Calculated properties

amorphous In-Zn-O with In:Zn = 2:1, In atom (bonded to 5 O; 3.78 Å from the defect) at an O vacancy (charge +2; the missing O was bonded to 1 In and 3 Zn; nearest metals Zn at 1.8 Å, Zn at 2.0 Å, In at 2.7 Å, Zn at 2.7 Å and In at 3.3 Å); r2SCAN (remark: not checked against measurements; a learned potential made the glass; without the cell's charged background, about 0.2 eV higher per unit of positive charge; with the core hole its sign may differ); initial-state In 1s binding-energy shift (relative to its element's mean in the defect-free film) 0.32 eV; initial-state In 1s binding-energy shift (relative to the same atom without the defect) 0.22 eV
rhombohedral BaTiO₃, niobium at the titanium position; HSE06; distance from the Nb atom to its nearest neighbour, O (charge +1) 1.91 Å; displacement of the Nb atom from the lattice site (charge +1) 0.11 Å; distance from the Nb atom to its nearest neighbour, O (charge 0) 1.92 Å; displacement of the Nb atom from the lattice site (charge 0) 0.12 Å
HfZrO₄ (Cmmm), silver at the hafnium position; DD-RSH-CAM; distance from the Ag atom to its nearest neighbour, O (charge -3) 2.27 Å; displacement of the Ag atom from the lattice site (charge -3) 0.02 Å
cubic C (Fd3̄m), B substituting for C at an undissociated 60° dislocation, Burgers vector 1/2⟨110⟩, line along ⟨110⟩, glide plane (111), core structure: glide set, with a 5/7 ring and its core atoms paired along the line, one defect per 10.1 Å of line; dielectric-dependent r²SCAN hybrid on r²SCAN geometries (remark: the same calculation in r2SCAN missed its lab check in Si); binding energy to the dislocation (positive if they attract, charge -1) 1.45 eV
the product complex of the gas-phase ligand exchange MoO(CH3)2Cl2 + Al(CH3)3 → MoO(CH3)3Cl + Al(CH3)2Cl, singlet; r²SCAN-D4//ωB97X-D3(BJ) (ωB97X-V for some structures) (remark: not checked against measurements); enthalpy at 298 K relative to the separated reactants -138.4 kJ/mol
Nb₂O₅ (amorphous), reaction Nb-O + NH3 → Nb-NH2 + H-O of one molecule with one Nb-O bond, for one 1.86 Å Nb–O bond selected for low product energy, attacked Nb coordinated by 5 O, leaving O by 2 Nb, Nb–O–Nb angle 110°; rev-vdW-DF2 on r²SCAN+rVV10 geometries (remark: barely checked against measurements; a learned potential made the glass; other bonds change too; probably about 0.2 eV too low, to judge by coupled cluster on molecules; the search is unsure in glasses with a metal; the attacked bond doesn't fully break; counted from a lower form of the glass); transition-state energy (relative to the free gas and the empty glass) 0.31 eV
monoclinic GaAl₇N₈ (Cm), manganese interstitial defect, chemically ordered alloy; G0W0 from r²SCAN + r²SCAN relaxation energies (remark: a lower state may be missing; less sure for a partly filled d or f shell; the host's gap may be too narrow; not converged with the cell's size; not checked against measurements); transition level above valence band (+2/+1) 2.81 eV
Cl:Si₀.₅Ge₀.₅(100)-2×1 with one terminal Cl on each of the two atoms of every dimer, one impact of a neutral 35 eV Ar atom, perpendicular impact 0.1 Å from the middle of the biggest gap between the top atoms, trajectory 1.85 Å from Ge 1.2 Å under the top and 0.23 Å from Ge 2.5 Å under the top, substrate T = 0 K; r²SCAN molecular dynamics (remark: not checked against measurements; the slab is thin for this impact; one trajectory, not a mean); number of the slab's bonds left broken (between the atoms that remain, after relaxing) 3; number of new bonds in the slab (between the atoms that remain, after relaxing) 8
rs-AlN with 4.17 cation% Li and 4.17 cation% Ta, no applied stress, one SQS realization with cell contents Al₄₄Li₂Ta₂N₄₈; r2SCAN (remark: not checked against measurements); lattice constant a 4.069 Å
β-Si₃N₄(101̄0) slab, initially unpassivated, carrying adsorbed hydrogen at an areal density of 13.6 atoms/nm², 1.32 nm² surface cell; r²SCAN+rVV10 (remark: a rebuilt layer, which a real surface needn't reach); mean Bader charge before the modification (lifted surface Si bonded to 2 H of the added atoms) 3.11 e; mean Bader charge after the modification (lifted surface Si bonded to 2 H of the added atoms) 3.02 e; mean length of the intact back bonds to N before the modification (lifted surface Si bonded to 2 H of the added atoms) 1.694 Å; mean length of the intact back bonds to N after the modification (lifted surface Si bonded to 2 H of the added atoms) 1.746 Å
added Rh atom in a-TeO₂, net charge +2, mean of per-cell minimum-energy sites; r2SCAN (remark: this method missed its lab check; a learned potential made the glass); distance from Rh to its nearest atom 2.01 Å
V_O with added N near the a-ZrO₂/a-SiO₂ interface, within non-crystalline ZrO₂, 1.2 Å from interface no. 1; HISS (remark: one site in one model; a metastable level in HSE06; the same calculation in HSE06 missed its lab check); transition level above valence band of amorphous ZrO2 (0/-1) 2.57 eV